Relaxed structures from a DFT study of these cases:
- a Si dangling bond (backed by three Si, a centre of the Pb family) with added S near the interface of SiO2 on Si(001) (model 3)
- a Si dangling bond (backed by three Si, a centre of the Pb family) near the interface of SiO2 on Si(001) (model 3)

They can include metastable forms and reference structures, such as a clean host or a free molecule. Learned potentials proposed many of the starting structures, and made any amorphous part.

A periodic cell (H5O69SSi133, charge +1), relaxed in HSE06:
208
Lattice="10.8886 0 0 0 10.8886 0 0.5359 0.1607 30.0152" pbc="T T T"
O 2.814 8.198 0.181
O 8.31 2.718 0.276
Si 4.401 4.122 0.641
Si 1.659 7.106 0.621
Si 3.933 9.321 0.642
Si 1.284 1.294 0.729
Si 7.244 1.571 0.787
Si 9.425 3.788 0.849
Si 7.453 7.394 0.797
Si 9.144 9.115 0.762
Si 2.823 5.425 1.865
Si 2.821 0.037 1.983
Si 8.316 5.531 1.988
Si 0.088 8.214 1.981
Si 5.573 8.222 1.965
Si 5.665 2.778 2.065
Si 8.295 10.856 2.113
Si 0.04 2.629 2.186
Si 4.215 1.396 3.337
Si 1.482 4.1 3.331
Si 4.215 6.777 3.279
Si 6.969 4.175 3.407
Si 9.707 6.803 3.388
Si 1.447 9.576 3.358
Si 6.834 9.581 3.423
Si 9.623 1.282 3.53
Si 2.841 8.165 4.645
Si 2.845 2.749 4.699
Si 0.153 5.446 4.744
Si 5.548 5.48 4.732
Si 8.27 8.179 4.697
Si 5.519 0.056 4.773
Si 8.279 2.753 4.764
Si 0.135 10.858 4.822
Si 1.491 1.388 6.096
Si 6.901 1.409 6.113
Si 4.195 4.108 6.079
Si 9.661 4.095 6.102
Si 1.507 6.829 6.071
Si 6.917 6.837 6.086
Si 4.159 9.532 6.067
Si 9.617 9.509 6.113
Si 2.846 5.47 7.445
Si 8.277 5.458 7.437
Si 5.543 8.199 7.433
Si 11.003 8.159 7.436
Si 2.822 10.895 7.447
Si 8.269 10.913 7.447
Si 11.009 2.732 7.456
Si 5.545 2.763 7.457
Si 4.183 1.387 8.782
Si 9.633 1.38 8.816
Si 1.484 4.096 8.796
Si 6.914 4.11 8.819
Si 4.199 6.836 8.815
Si 9.649 6.805 8.795
Si 1.45 9.535 8.804
Si 6.891 9.566 8.799
Si 5.528 0.054 10.148
Si 11.008 5.44 10.146
Si 8.264 8.177 10.111
Si 2.84 2.738 10.156
Si 8.268 2.742 10.181
Si 5.554 5.472 10.177
Si 2.821 8.192 10.171
Si 10.989 10.9 10.167
Si 1.494 1.365 11.51
Si 6.857 1.412 11.535
Si 4.185 4.1 11.535
Si 9.654 4.104 11.523
Si 1.477 6.78 11.514
Si 6.933 6.836 11.511
Si 9.591 9.536 11.484
Si 4.165 9.604 11.508
Si 11.027 2.725 12.846
Si 10.945 8.133 12.79
Si 5.55 8.237 12.794
Si 8.176 10.864 12.83
Si 5.524 2.784 12.947
Si 2.847 5.448 12.925
Si 8.297 5.468 12.88
Si 2.829 10.936 12.938
Si 9.612 1.323 14.073
Si 1.409 9.452 14.123
Si 4.262 6.895 14.177
Si 9.62 6.85 14.25
Si 1.502 4.003 14.287
Si 6.913 4.188 14.277
Si 6.839 9.529 14.258
Si 4.181 1.431 14.356
Si 10.872 10.764 15.403
Si 8.266 2.67 15.487
Si 2.808 8.175 15.494
Si 11.069 5.522 15.561
Si 5.743 5.771 15.621
Si 8.238 8.2 15.619
Si 5.536 10.923 15.676
Si 3.029 2.944 15.788
O 1.046 0.906 16.114
Si 9.867 3.886 16.596
Si 4.219 4.625 16.847
Si 7.232 1.123 16.939
Si 1.814 6.587 16.908
Si 4.022 9.572 16.887
Si 9.385 9.744 16.893
Si 6.948 7.083 17.238
O 2.5 2.438 17.299
O 2.999 5.584 17.41
O 8.335 10.9 17.41
Si 1.619 1.116 17.603
H 10.393 3.397 17.886
O 5.097 4.046 18.088
O 6.744 1.974 18.23
O 1.089 7.207 18.21
O 9.974 8.958 18.201
Si 5.436 8.502 18.373
S 2.72 10.401 18.387
O 0.353 1.294 18.591
O 7.687 4.385 18.801
Si 6.359 3.412 18.859
O 9.606 6.394 18.922
Si 10.629 7.673 18.953
Si 8.037 5.967 19.112
O 6.01 9.812 19.194
O 4.807 7.505 19.514
Si 10.935 1.257 20.19
O 5.876 3.197 20.364
O 11.032 8.139 20.437
O 9.344 1.186 20.507
O 4.74 0.839 20.706
O 0.686 2.61 20.749
O 7.734 6.23 20.686
Si 5.672 10.416 20.675
O 0.705 10.783 20.775
O 3.288 2.97 20.986
Si 4.593 7.683 21.123
Si 4.762 2.376 21.209
O 7.066 10.866 21.321
O 1.629 4.963 21.447
Si 10.942 9.436 21.405
O 3.081 7.251 21.472
O 4.912 9.232 21.483
Si 8.606 0.248 21.625
Si 1.835 3.348 21.605
O 9.366 9.711 21.644
O 5.586 6.741 21.966
Si 7.053 6.108 22.169
Si 2.378 6.082 22.344
O 5.248 2.532 22.74
O 6.984 4.567 22.659
O 0.799 9.155 22.791
O 8.736 0.956 23.056
O 1.632 2.803 23.102
O 3.529 5.27 23.134
O 7.808 6.955 23.32
O 1.402 6.717 23.449
Si 6.216 3.497 23.613
H 2.039 3.242 23.854
Si 0.705 8.07 23.982
O 10.072 7.729 24.304
O 7.222 2.56 24.447
Si 8.101 1.205 24.513
O 5.337 4.324 24.687
Si 3.939 5.118 24.68
Si 8.617 7.216 24.703
O 7.194 10.809 24.939
O 2.742 4.228 25.323
O 1.404 8.656 25.29
O 4.082 6.564 25.36
O 9.338 1.44 25.519
O 8.722 5.819 25.527
O 7.962 8.372 25.637
O 5.452 8.823 25.746
Si 6.894 9.556 25.931
H 2.865 10.62 25.919
O 0.769 2.694 26.173
Si 4.561 7.658 26.453
Si 2.172 9.451 26.467
Si 10.167 2.236 26.647
Si 2.043 3.573 26.628
O 9.363 3.609 26.984
Si 8.98 5.188 26.997
O 3.263 8.395 27.078
O 3.141 2.628 27.335
O 5.322 4.147 27.442
O 6.934 10.18 27.434
O 1.638 4.771 27.619
O 5.415 6.83 27.562
O 1.106 9.955 27.579
O 10.2 6.023 27.692
O 5.379 1.444 27.77
O 7.623 5.369 27.848
O 10.357 1.183 27.871
Si 4.583 2.823 28.029
Si 6.041 5.443 28.122
Si 6.16 0.224 28.508
Si 0.581 5.526 28.573
Si 11.027 10.771 28.584
O 9.923 9.751 29.205
O 1.38 6.719 29.314
O 5.111 10.185 29.325
H 7.695 7.314 29.383
O 7.216 0.919 29.507
O 4.406 3.129 29.61
O 10.894 4.465 29.636
O 5.779 5.354 29.726
H 2.369 2.395 29.767
O 0.951 0.36 29.893

A periodic cell (H5O69SSi133, net moment 1 μB), relaxed in HSE06:
208
Lattice="10.8886 0 0 0 10.8886 0 0.5359 0.1607 30.0152" pbc="T T T"
O 2.825 8.185 0.174
O 8.322 2.706 0.272
Si 4.413 4.117 0.638
Si 1.671 7.094 0.622
Si 3.944 9.308 0.643
Si 1.296 1.282 0.728
Si 7.254 1.561 0.787
Si 7.468 7.38 0.798
Si 9.157 9.105 0.762
Si 9.436 3.774 0.852
Si 2.835 5.413 1.866
Si 2.831 0.022 1.983
Si 8.33 5.517 1.992
Si 0.101 8.202 1.982
Si 5.587 8.208 1.963
Si 5.677 2.769 2.062
Si 8.306 10.844 2.111
Si 0.051 2.613 2.187
Si 4.228 1.383 3.335
Si 1.497 4.085 3.33
Si 4.23 6.763 3.28
Si 6.983 4.16 3.41
Si 9.722 6.79 3.391
Si 1.46 9.561 3.361
Si 6.847 9.566 3.423
Si 9.635 1.266 3.532
Si 2.856 8.15 4.648
Si 2.86 2.735 4.7
Si 0.17 5.431 4.745
Si 5.562 5.466 4.734
Si 8.284 8.165 4.698
Si 5.533 0.042 4.772
Si 8.292 2.736 4.767
Si 0.148 10.843 4.824
Si 1.507 1.372 6.097
Si 6.915 1.392 6.117
Si 4.21 4.092 6.082
Si 9.681 4.077 6.101
Si 1.523 6.813 6.075
Si 6.934 6.821 6.088
Si 4.176 9.518 6.068
Si 9.631 9.494 6.117
Si 8.298 5.441 7.433
Si 11.019 8.143 7.44
Si 5.559 8.184 7.435
Si 2.84 10.88 7.448
Si 0.137 2.713 7.459
Si 5.561 2.747 7.46
Si 2.862 5.454 7.451
Si 8.284 10.896 7.453
Si 4.199 1.371 8.788
Si 9.649 1.362 8.823
Si 1.5 4.076 8.8
Si 6.94 4.094 8.814
Si 4.219 6.819 8.819
Si 9.666 6.785 8.796
Si 1.468 9.522 8.805
Si 6.906 9.547 8.806
Si 11.022 5.418 10.149
Si 8.28 8.153 10.115
Si 2.859 2.722 10.163
Si 8.286 2.728 10.187
Si 5.587 5.455 10.172
Si 2.836 8.177 10.171
Si 5.546 10.928 10.155
Si 11.008 10.881 10.173
Si 1.504 1.354 11.517
Si 6.883 1.39 11.545
Si 4.228 4.084 11.524
Si 9.668 4.088 11.537
Si 1.501 6.755 11.508
Si 6.955 6.815 11.526
Si 9.611 9.503 11.483
Si 4.179 9.588 11.514
Si 10.952 8.084 12.788
Si 5.569 8.225 12.8
Si 8.218 10.845 12.829
Si 11.045 2.714 12.858
Si 2.891 5.428 12.898
Si 8.311 5.45 12.909
Si 2.836 10.918 12.941
Si 5.553 2.769 12.955
Si 9.602 1.332 14.091
Si 1.404 9.424 14.104
Si 4.272 6.888 14.181
Si 1.525 4.044 14.253
Si 6.94 4.155 14.315
Si 9.653 6.814 14.291
Si 6.858 9.526 14.256
Si 4.187 1.423 14.355
Si 10.877 10.746 15.383
Si 8.335 2.682 15.526
Si 2.799 8.164 15.494
Si 11.081 5.434 15.572
Si 5.751 5.757 15.627
Si 8.248 8.19 15.618
Si 5.551 10.923 15.676
Si 3.019 2.953 15.755
O 1.145 0.781 16.089
Si 9.988 3.77 16.703
Si 4.206 4.62 16.841
Si 7.249 1.146 16.927
Si 1.788 6.559 16.882
Si 4.018 9.574 16.881
Si 9.383 9.75 16.887
Si 6.948 7.083 17.237
O 2.473 2.452 17.266
O 2.998 5.589 17.407
O 8.328 10.897 17.414
Si 1.631 1.109 17.579
O 5.049 4.022 18.098
O 6.738 1.981 18.23
H 9.979 3.795 18.177
O 1.074 7.201 18.191
O 9.978 8.975 18.203
Si 5.431 8.495 18.362
S 2.778 10.446 18.414
O 0.343 1.282 18.548
Si 6.317 3.404 18.87
O 7.598 4.414 18.89
Si 10.625 7.678 18.94
O 9.584 6.423 18.956
Si 8.017 5.981 19.119
O 5.998 9.8 19.207
O 4.806 7.495 19.512
Si 10.912 1.259 20.14
O 5.821 3.157 20.37
O 11.052 8.15 20.424
O 9.322 1.175 20.474
O 0.644 2.615 20.717
O 7.73 6.279 20.703
Si 5.661 10.393 20.685
O 4.708 0.799 20.758
O 0.693 10.802 20.76
O 3.244 2.927 21.019
Si 4.588 7.661 21.114
Si 4.724 2.344 21.226
O 7.055 10.856 21.329
O 1.61 4.958 21.422
Si 10.945 9.447 21.382
O 3.07 7.242 21.463
O 4.922 9.2 21.503
Si 8.599 0.244 21.603
Si 1.784 3.34 21.589
O 9.367 9.712 21.635
O 5.556 6.703 21.974
Si 7.039 6.103 22.163
Si 2.358 6.074 22.32
O 6.987 4.554 22.644
O 5.221 2.526 22.756
O 0.798 9.17 22.777
O 8.733 0.959 23.036
O 1.538 2.828 23.096
O 3.495 5.254 23.125
O 7.771 6.945 23.34
O 1.376 6.713 23.423
Si 6.208 3.494 23.598
H 1.984 3.252 23.833
Si 0.692 8.073 23.953
O 10.055 7.742 24.276
O 7.213 2.555 24.439
Si 8.1 1.205 24.492
O 5.338 4.337 24.672
Si 3.932 5.116 24.662
Si 8.611 7.215 24.696
O 7.203 10.804 24.931
O 2.748 4.221 25.326
O 4.074 6.566 25.339
O 1.391 8.638 25.274
O 9.338 1.445 25.502
O 8.745 5.82 25.524
O 7.965 8.366 25.645
O 5.455 8.821 25.739
Si 6.899 9.553 25.924
H 2.852 10.607 25.889
O 0.774 2.685 26.172
Si 4.559 7.653 26.435
Si 2.162 9.438 26.444
Si 10.167 2.23 26.635
Si 2.048 3.565 26.625
O 9.369 3.605 26.98
Si 8.987 5.185 26.993
O 3.26 8.391 27.059
O 3.142 2.619 27.336
O 5.326 4.136 27.433
O 6.937 10.178 27.428
O 5.409 6.819 27.544
O 1.639 4.762 27.616
O 1.101 9.946 27.559
O 10.203 6.015 27.701
O 5.38 1.434 27.769
O 7.622 5.365 27.832
O 10.352 1.17 27.855
Si 4.587 2.815 28.026
Si 6.041 5.436 28.109
Si 6.165 0.217 28.507
Si 0.587 5.515 28.576
Si 11.032 10.764 28.572
O 9.934 9.744 29.202
O 1.39 6.707 29.314
O 5.12 10.175 29.323
H 7.719 7.294 29.382
O 7.223 0.915 29.501
O 4.415 3.125 29.606
O 10.905 4.45 29.637
O 5.783 5.35 29.713
H 2.389 2.391 29.779
O 0.969 0.36 29.868

A periodic cell (H5O69SSi133, charge -1), relaxed in HSE06:
208
Lattice="10.8886 0 0 0 10.8886 0 0.5359 0.1607 30.0152" pbc="T T T"
O 2.824 8.184 0.17
O 8.321 2.705 0.267
Si 4.411 4.114 0.639
Si 1.669 7.093 0.621
Si 3.943 9.306 0.642
Si 1.296 1.282 0.728
Si 7.253 1.559 0.786
Si 7.467 7.381 0.798
Si 9.158 9.105 0.762
Si 9.434 3.773 0.852
Si 2.834 5.412 1.866
Si 2.831 0.022 1.982
Si 8.329 5.517 1.992
Si 0.101 8.201 1.981
Si 5.585 8.208 1.964
Si 5.676 2.768 2.063
Si 8.305 10.845 2.111
Si 0.049 2.612 2.186
Si 4.226 1.384 3.337
Si 1.494 4.085 3.332
Si 4.227 6.764 3.281
Si 6.98 4.162 3.411
Si 9.72 6.791 3.392
Si 1.459 9.562 3.361
Si 6.845 9.568 3.424
Si 9.633 1.268 3.533
Si 2.854 8.152 4.65
Si 2.858 2.736 4.703
Si 0.168 5.434 4.746
Si 5.559 5.468 4.737
Si 8.282 8.168 4.701
Si 5.532 0.045 4.774
Si 8.29 2.739 4.769
Si 0.147 10.845 4.826
Si 1.505 1.374 6.101
Si 6.911 1.397 6.121
Si 4.207 4.095 6.087
Si 9.678 4.08 6.103
Si 1.519 6.817 6.078
Si 6.93 6.825 6.091
Si 4.173 9.521 6.071
Si 9.629 9.498 6.121
Si 8.296 5.445 7.437
Si 11.016 8.148 7.444
Si 5.556 8.188 7.439
Si 0.133 2.717 7.461
Si 5.559 2.752 7.466
Si 2.857 5.457 7.456
Si 2.84 10.884 7.454
Si 8.281 10.902 7.458
Si 4.197 1.377 8.796
Si 9.645 1.371 8.828
Si 1.492 4.08 8.803
Si 6.938 4.1 8.82
Si 4.214 6.825 8.824
Si 9.662 6.791 8.801
Si 1.464 9.529 8.81
Si 6.901 9.554 8.811
Si 8.275 8.161 10.119
Si 2.853 2.73 10.166
Si 8.286 2.738 10.197
Si 11.013 5.42 10.155
Si 5.584 5.461 10.176
Si 2.83 8.181 10.177
Si 5.548 10.937 10.167
Si 11.004 10.89 10.177
Si 1.496 1.366 11.525
Si 4.226 4.089 11.524
Si 1.499 6.751 11.512
Si 6.952 6.82 11.531
Si 9.61 9.509 11.484
Si 4.174 9.594 11.517
Si 6.892 1.395 11.559
Si 9.663 4.098 11.556
Si 10.939 8.076 12.78
Si 5.566 8.234 12.803
Si 8.246 10.863 12.847
Si 11.045 2.727 12.877
Si 2.881 5.418 12.906
Si 8.298 5.463 12.928
Si 2.826 10.921 12.941
Si 5.551 2.779 12.955
Si 9.603 1.373 14.133
Si 1.381 9.423 14.088
Si 4.255 6.902 14.176
Si 4.18 1.432 14.347
Si 1.501 4.061 14.286
Si 6.926 4.157 14.33
Si 9.654 6.822 14.309
Si 6.855 9.545 14.253
Si 10.886 10.76 15.39
Si 2.772 8.168 15.489
Si 8.39 2.771 15.551
Si 10.997 5.377 15.603
Si 5.727 5.762 15.617
Si 8.244 8.21 15.611
Si 5.551 10.943 15.672
Si 3.006 2.944 15.756
O 1.279 0.598 16.112
Si 10.277 3.475 16.705
Si 4.18 4.625 16.836
Si 1.738 6.537 16.843
Si 7.27 1.198 16.885
Si 4.022 9.569 16.876
Si 9.374 9.776 16.884
Si 6.952 7.075 17.218
O 2.546 2.379 17.272
O 2.964 5.59 17.392
O 8.317 10.925 17.402
Si 1.682 1.055 17.591
H 9.836 3.897 18.068
O 5.027 4.056 18.111
O 6.713 1.998 18.203
O 1.06 7.221 18.159
O 9.96 8.999 18.211
Si 5.438 8.477 18.342
S 2.847 10.421 18.468
O 0.389 1.206 18.562
Si 6.3 3.414 18.854
O 7.575 4.421 18.91
Si 10.62 7.692 18.92
O 9.581 6.442 18.963
Si 8.02 5.981 19.099
O 6.015 9.77 19.209
O 4.802 7.482 19.502
Si 10.928 1.228 20.138
O 5.809 3.144 20.36
O 11.065 8.15 20.411
O 9.335 1.137 20.464
O 0.637 2.597 20.716
O 7.734 6.289 20.695
Si 5.672 10.366 20.678
O 4.725 0.776 20.776
O 0.71 10.795 20.81
O 3.24 2.891 21.033
Si 4.589 7.645 21.099
Si 4.729 2.324 21.22
O 7.066 10.823 21.334
O 1.619 4.937 21.416
Si 10.958 9.427 21.388
O 3.071 7.227 21.465
O 4.929 9.179 21.505
Si 8.61 0.217 21.595
Si 1.779 3.317 21.583
O 9.381 9.689 21.659
O 5.55 6.682 21.966
Si 7.04 6.098 22.142
Si 2.365 6.052 22.311
O 6.998 4.548 22.636
O 5.228 2.52 22.753
O 0.808 9.132 22.786
O 8.738 0.951 23.025
O 1.523 2.821 23.097
O 3.504 5.235 23.12
O 7.758 6.938 23.337
O 1.384 6.675 23.429
Si 6.218 3.49 23.585
H 1.986 3.241 23.825
Si 0.694 8.034 23.953
O 10.057 7.702 24.274
O 7.223 2.552 24.433
Si 8.108 1.201 24.477
O 5.352 4.33 24.668
Si 3.945 5.106 24.653
Si 8.603 7.2 24.686
O 7.211 10.801 24.93
O 2.762 4.219 25.33
O 4.085 6.559 25.33
O 1.381 8.594 25.286
O 9.347 1.439 25.49
O 8.725 5.809 25.525
O 7.973 8.361 25.638
O 5.463 8.817 25.735
Si 6.906 9.55 25.918
H 2.837 10.581 25.861
O 0.78 2.684 26.168
Si 4.568 7.645 26.426
Si 2.158 9.415 26.436
Si 10.173 2.223 26.625
Si 2.055 3.562 26.623
O 9.372 3.596 26.974
Si 8.986 5.175 26.99
O 3.269 8.382 27.053
O 3.145 2.613 27.336
O 5.33 4.129 27.431
O 6.941 10.172 27.424
O 5.42 6.812 27.535
O 1.643 4.757 27.616
O 1.107 9.935 27.555
O 10.206 6.007 27.689
O 10.359 1.161 27.843
O 5.382 1.427 27.765
O 7.628 5.35 27.841
Si 4.59 2.808 28.025
Si 6.045 5.429 28.108
Si 6.169 0.211 28.505
Si 0.588 5.511 28.573
Si 11.038 10.757 28.567
O 9.939 9.742 29.199
O 1.388 6.705 29.309
O 5.123 10.169 29.319
H 7.718 7.296 29.381
O 7.225 0.912 29.497
O 4.421 3.119 29.604
O 10.901 4.448 29.631
O 5.778 5.347 29.71
H 2.387 2.393 29.779
O 0.977 0.36 29.858

A periodic cell (H5O69SSi133, charge -1), relaxed in HSE06:
208
Lattice="10.8886 0 0 0 10.8886 0 0.5359 0.1607 30.0152" pbc="T T T"
O 2.828 8.178 0.182
O 8.323 2.702 0.276
Si 4.416 4.109 0.641
Si 1.675 7.086 0.631
Si 1.3 1.27 0.73
Si 3.944 9.302 0.656
Si 7.254 1.556 0.792
Si 7.473 7.374 0.801
Si 9.162 9.099 0.766
Si 9.44 3.766 0.86
Si 2.841 5.405 1.87
Si 2.832 0.016 1.994
Si 8.335 5.511 1.998
Si 0.105 8.196 1.988
Si 5.592 8.2 1.967
Si 5.679 2.764 2.069
Si 8.309 10.838 2.113
Si 0.055 2.602 2.189
Si 4.232 1.377 3.343
Si 1.502 4.076 3.332
Si 4.236 6.755 3.284
Si 6.987 4.155 3.416
Si 9.727 6.784 3.397
Si 1.463 9.554 3.37
Si 6.853 9.56 3.426
Si 9.639 1.258 3.535
Si 2.864 2.731 4.706
Si 0.178 5.424 4.747
Si 5.568 5.461 4.74
Si 2.864 8.143 4.652
Si 8.29 8.161 4.704
Si 5.541 0.036 4.776
Si 8.3 2.73 4.77
Si 0.151 10.839 4.831
Si 1.508 1.371 6.102
Si 6.923 1.386 6.121
Si 4.216 4.087 6.089
Si 9.69 4.07 6.105
Si 1.531 6.805 6.078
Si 6.94 6.817 6.093
Si 4.184 9.511 6.072
Si 9.637 9.488 6.124
Si 8.308 5.434 7.434
Si 0.14 8.136 7.443
Si 5.569 8.18 7.444
Si 2.844 10.876 7.443
Si 0.144 2.713 7.473
Si 5.569 2.74 7.463
Si 2.871 5.45 7.459
Si 8.292 10.893 7.461
Si 4.202 1.362 8.783
Si 9.655 1.358 8.834
Si 1.511 4.077 8.814
Si 6.951 4.089 8.813
Si 4.228 6.815 8.828
Si 9.676 6.776 8.797
Si 1.478 9.519 8.802
Si 6.917 9.544 8.815
Si 8.298 8.146 10.117
Si 2.873 2.714 10.165
Si 8.287 2.724 10.195
Si 5.603 5.448 10.174
Si 11.033 5.424 10.163
Si 2.849 8.184 10.174
Si 5.544 10.923 10.155
Si 11.022 10.874 10.174
Si 1.522 1.343 11.518
Si 6.864 1.393 11.545
Si 4.247 4.073 11.523
Si 9.679 4.081 11.54
Si 1.508 6.781 11.518
Si 6.968 6.812 11.527
Si 9.628 9.497 11.486
Si 4.193 9.583 11.53
Si 10.981 8.117 12.829
Si 5.586 8.213 12.812
Si 8.193 10.824 12.793
Si 11.052 2.693 12.851
Si 2.917 5.441 12.868
Si 8.327 5.45 12.908
Si 5.545 2.76 12.99
Si 2.857 10.923 12.957
Si 9.583 1.285 14.04
Si 1.564 4.052 14.193
Si 4.291 6.868 14.185
Si 1.46 9.438 14.162
Si 6.966 4.148 14.318
Si 9.675 6.808 14.293
Si 6.871 9.524 14.263
Si 4.196 1.398 14.41
Si 10.889 10.768 15.385
Si 8.371 2.664 15.496
Si 11.118 5.414 15.532
Si 2.874 8.172 15.517
Si 5.785 5.748 15.633
Si 8.278 8.191 15.617
Si 5.547 10.866 15.711
Si 3.014 2.979 15.754
O 0.954 1.047 16.011
Si 10.07 3.715 16.715
Si 4.221 4.625 16.84
Si 7.253 1.144 16.9
Si 1.808 6.57 16.855
Si 9.41 9.76 16.889
Si 3.969 9.598 16.994
Si 0.756 2.086 17.23
O 2.256 2.712 17.23
Si 6.971 7.093 17.238
O 3.028 5.614 17.391
O 8.343 10.904 17.398
H 9.61 4.162 18.036
O 5.031 4.011 18.11
O 6.764 2.001 18.203
O 1.046 7.156 18.162
O 9.964 8.966 18.207
S 2.707 10.5 18.285
Si 5.43 8.495 18.361
O 11.017 1.346 18.525
Si 6.303 3.395 18.876
Si 10.628 7.674 18.932
O 7.549 4.436 18.953
O 9.573 6.434 19.004
Si 8.002 5.999 19.133
O 6.044 9.765 19.243
O 4.858 7.456 19.521
Si 10.839 1.282 20.119
O 5.796 3.112 20.368
O 11.071 8.151 20.413
O 9.263 1.203 20.533
O 0.615 2.624 20.692
O 7.71 6.312 20.721
Si 5.636 10.368 20.692
O 0.635 10.827 20.717
O 4.674 0.768 20.782
O 3.222 2.92 21.049
Si 4.585 7.642 21.104
Si 4.695 2.312 21.225
Si 10.926 9.462 21.34
O 1.582 4.95 21.417
O 3.061 7.218 21.437
O 7.01 10.851 21.389
O 4.904 9.175 21.518
Si 8.563 0.222 21.623
Si 1.751 3.33 21.577
O 9.34 9.694 21.601
O 5.528 6.688 22.009
Si 7.019 6.105 22.168
Si 2.335 6.071 22.3
O 6.979 4.549 22.643
O 5.204 2.514 22.757
O 0.77 9.203 22.753
O 8.735 0.894 23.08
O 1.475 2.829 23.088
O 3.457 5.249 23.128
O 1.355 6.734 23.395
O 7.753 6.936 23.359
Si 6.194 3.484 23.583
H 1.954 3.23 23.815
Si 0.676 8.099 23.917
O 10.044 7.766 24.274
O 7.204 2.548 24.43
Si 8.081 1.194 24.508
O 5.324 4.328 24.662
Si 3.918 5.106 24.651
Si 8.608 7.22 24.695
O 7.17 10.808 24.97
O 1.388 8.659 25.241
O 2.741 4.211 25.331
O 4.064 6.551 25.341
O 9.309 1.445 25.533
O 8.766 5.829 25.531
O 7.955 8.361 25.657
O 5.442 8.811 25.758
Si 6.885 9.542 25.942
H 2.859 10.608 25.898
O 0.766 2.674 26.182
Si 4.539 7.639 26.436
Si 2.151 9.437 26.426
Si 10.157 2.229 26.649
Si 2.042 3.557 26.626
O 9.372 3.613 26.996
Si 8.989 5.193 26.998
O 3.234 8.378 27.05
O 3.137 2.614 27.344
O 5.329 4.124 27.435
O 1.086 9.945 27.541
O 6.929 10.153 27.453
O 1.631 4.755 27.618
O 5.384 6.808 27.554
O 10.198 6.019 27.723
O 5.376 1.423 27.772
O 7.615 5.374 27.824
O 10.348 1.173 27.873
Si 4.585 2.806 28.027
Si 6.035 5.43 28.108
Si 6.161 0.209 28.517
Si 0.587 5.509 28.585
Si 11.032 10.759 28.57
O 9.938 9.738 29.206
O 1.395 6.698 29.321
O 5.111 10.177 29.338
H 7.725 7.286 29.386
O 7.219 0.913 29.506
O 4.419 3.116 29.608
O 10.911 4.441 29.645
O 5.787 5.339 29.714
H 2.394 2.38 29.782
O 0.984 0.344 29.862
